Within r2SCAN, the vacancy–phosphorus complex (Vac_Si–P_Si) in zircon-type HfSiO₄ (q = -3) (remark: such values missed their lab check) is found to have a defect-induced change in the 1s binding energy of one oxygen atom 1.4 Å from the center of the defect (initial-state model, relative to the perfect crystal) of -1.77 eV, a defect-induced change in the 1s binding energy of one oxygen atom 1.5 Å from the center of the defect (initial-state model, relative to the perfect crystal) of -1.87 eV, a defect-induced change in the 1s binding energy of one oxygen atom 1.7 Å from the center of the defect (initial-state model, relative to the perfect crystal) of -1.79 eV, a defect-induced change in the 1s binding energy of one oxygen atom 2.4 Å from the center of the defect (initial-state model, relative to the perfect crystal) of -1.82 eV, an oxygen 1s initial-state chemical shift in binding energy, referenced to the perfect lattice and averaged over the 2 atoms in the lower-valued of 2 distinct sets lying 2.6 Å from the centre of the defect of -1.85 eV and an initial-state ΔE_B(O 1s) w.r.t. perfect crystal (one atom at r = 2.6 Å from defect center, higher-valued of 2 site types at this r) of 0.19 eV. Within r2SCAN, the tantalum–germanium complex (Ta_Zr–Ge_Zr) in monoclinic ZrO₂ (P2₁/c) (q = +1) (remark: such values missed their lab check) is found to have a defect-induced change in the 1s binding energy of one oxygen atom 1.0 Å from the center of the defect (initial-state model, relative to the perfect crystal) of 0.65 eV, a defect-induced change in the 1s binding energy of one oxygen atom 1.7 Å from the center of the defect (initial-state model, relative to the perfect crystal) of -0.04 eV, a defect-induced change in the 1s binding energy of one oxygen atom 2.4 Å from the center of the defect (initial-state model, relative to the perfect crystal) of 0.38 eV, a defect-induced change in the 1s binding energy of one oxygen atom 2.5 Å from the center of the defect (initial-state model, relative to the perfect crystal) of 0.59 eV, a defect-induced change in the 1s binding energy of one oxygen atom 2.6 Å from the center of the defect (initial-state model, relative to the perfect crystal) of 0.28 eV and a defect-induced change in the 1s binding energy of one oxygen atom 2.9 Å from the center of the defect (initial-state model, relative to the perfect crystal) of 0.12 eV.